Calculated properties

CsP3O8 (P-3) / r2SCAN / average Bader charge of Cs: 0.92 e / average Bader charge of P: 3.89 e / average Bader charge of O: -1.57 e